Computed values

Q: What does HSE06 on r²SCAN geometries give for a Zn atom (bonded to 5 O at 1.96 to 2.29 Å) in amorphous InZnO_x (In/Zn = 1/3) (sample 2, generated by quenching, no defect introduced) (remark: such values missed their lab check; a learned potential made the glass)?
A: The electric quadrupole interaction constant C_Q(⁶⁷Zn) is -17.8 MHz.

Task: estimate the LAK on r²SCAN geometries result for a Zn atom (bonded to 3 O; to 4 O without the defect; 1.85 Å from the defect) at an O vacancy (charge 0; the missing O was bonded to 2 In and 2 Zn; nearest metals Zn at 1.6 Å, Zn at 1.9 Å, In at 2.1 Å, In at 2.5 Å and Ga at 3.4 Å) in amorphous indium gallium zinc oxide with an atomic ratio of In:Ga:Zn = 2:1:1 (remark: such values missed their lab check; a learned potential made the glass).
Answer: electric quadrupole interaction constant C_Q(⁶⁷Zn) 10.6 MHz

Task: estimate the LAK on r²SCAN geometries result for a Zn atom (bonded to 4 O; 3.41 Å from the defect) at an O vacancy (charge +2; the missing O was bonded to 2 In and 1 Ga; nearest metals In at 2.2 Å, In at 2.5 Å, Ga at 3.0 Å, Ga at 3.1 Å and In at 3.3 Å) in amorphous indium gallium zinc oxide with an atomic ratio of In:Ga:Zn = 3:1:2 (remark: such values missed their lab check; a learned potential made the glass; includes a lasting rearrangement of the glass).
Answer: electric quadrupole interaction constant C_Q(⁶⁷Zn) 17.9 MHz

Task: estimate the HSE06 on r²SCAN geometries result for a Zn atom (bonded to 4 O; 3.45 Å from the defect) at an O vacancy (charge +2; the missing O was bonded to 1 Ga and 2 Zn; nearest metals Zn at 2.4 Å, Ga at 2.5 Å, Zn at 2.7 Å, Zn at 3.0 Å and Zn at 3.4 Å) in amorphous indium gallium zinc oxide with an atomic ratio of In:Ga:Zn = 5:1:3 (remark: such values missed their lab check; a learned potential made the glass; includes a lasting rearrangement of the glass).
Answer: electric quadrupole interaction constant C_Q(⁶⁷Zn) 25.8 MHz

Task: estimate the LAK on r²SCAN geometries result for a Zn atom (bonded to 4 O at 1.90 to 2.02 Å) in amorphous InGaZnO4 of low density (5.24 g/cm³) (defect-free, quenched sample 5) (remark: such values missed their lab check; a learned potential made the glass).
Answer: electric quadrupole interaction constant C_Q(⁶⁷Zn) -17.4 MHz

Task: estimate the LAK on r²SCAN geometries result for a Zn atom (bonded to 4 O at 1.91 to 2.08 Å) in amorphous In-Ga-Zn oxide (In:Ga:Zn = 2:1:2) (defect-free, quenched sample 3) (remark: such values missed their lab check; a learned potential made the glass).
Answer: electric quadrupole interaction constant C_Q(⁶⁷Zn) -26.2 MHz

Q: What does LAK on r²SCAN geometries give for a Zn atom (bonded to 4 O at 1.92 to 2.06 Å) in amorphous indium gallium zinc oxide with an atomic ratio of In:Ga:Zn = 1:2:1 (sample 1, generated by quenching, no defect introduced) (remark: such values missed their lab check; a learned potential made the glass; the sign means little, as η is near 1)?
A: The electric quadrupole interaction constant C_Q(⁶⁷Zn) is 19.5 MHz.

Q: What does HSE06 on r²SCAN geometries give for a Zn atom (bonded to 4 O; 3.95 Å from the defect) at an O vacancy (charge +2; the missing O was bonded to 1 In and 3 Zn; nearest metals In at 2.0 Å, Zn at 2.4 Å, Zn at 2.4 Å, Zn at 2.5 Å and Zn at 3.1 Å) in amorphous In-Ga-Zn oxide (In:Ga:Zn = 1:1:4) (remark: such values missed their lab check; a learned potential made the glass)?
A: The electric quadrupole interaction constant C_Q(⁶⁷Zn) is -25.6 MHz.

Task: estimate the r2SCAN result for a Zn atom (bonded to 4 O; 2.92 Å from the defect) at interstitial H (charge -1; as H on metal; nearest metals In at 1.8 Å, Zn at 2.3 Å, Zn at 2.7 Å, Zn at 2.9 Å and Zn at 3.0 Å) in amorphous InZnO_x (In/Zn = 1/1) (remark: such values missed their lab check; a learned potential made the glass; usually not the lowest form at this charge; includes a lasting rearrangement of the glass).
Answer: electric quadrupole interaction constant C_Q(⁶⁷Zn) 25.5 MHz and asymmetry parameter of the nuclear quadrupole interaction 0.69

Q: What does HSE06 on r²SCAN geometries give for a Zn atom (bonded to 3 O; to 4 O without the defect; 1.74 Å from the defect) at an O vacancy (charge 0; the missing O was bonded to 2 In and 2 Zn; nearest metals Zn at 1.7 Å, In at 1.8 Å, In at 2.0 Å, Zn at 2.4 Å and Zn at 3.1 Å) in amorphous indium gallium zinc oxide with an atomic ratio of In:Ga:Zn = 5:1:6 (remark: such values missed their lab check; a learned potential made the glass; the sign means little, as η is near 1)?
A: The electric quadrupole interaction constant C_Q(⁶⁷Zn) is -9.7 MHz.

Task: estimate the r²SCAN with semicore states result for a Zn atom (bonded to 3 O at 1.86 to 1.92 Å) in amorphous GaZnO_x (Ga/Zn = 1/5) (sample 1, generated by quenching, no defect introduced) (remark: such values missed their lab check; a learned potential made the glass).
Answer: electric quadrupole interaction constant C_Q(⁶⁷Zn) 56.3 MHz

Task: estimate the HSE06 on r²SCAN geometries result for a Zn atom (bonded to 5 O at 1.97 to 2.50 Å) in amorphous indium gallium zinc oxide with an atomic ratio of In:Ga:Zn = 4:2:3 (sample 6, generated by quenching, no defect introduced) (remark: such values missed their lab check; a learned potential made the glass).
Answer: electric quadrupole interaction constant C_Q(⁶⁷Zn) 31.4 MHz